Calculated properties

When gaseous HfCp2(OMe)2 (name: bis(cyclopentadienyl)dimethoxohafnium) is calculated with ωB97X-D3(BJ), the O-Hf-O angle is 99 degrees.